Calculated properties

tetragonal O4TiZr (I41md); r2SCAN shifted to the HSE06 gap; threshold energy for direct absorption of 1 per micrometer: 4.21 eV; calculated blueshift of the absorption onset from the bandgap: 0.30 eV; threshold energy for direct absorption of 10 per micrometer: 4.60 eV; direct absorption coefficient at 589 nm: 0.00 per μm; theoretical maximum power conversion efficiency of a 0.5 μm thick solar cell from direct absorption: 0.0 %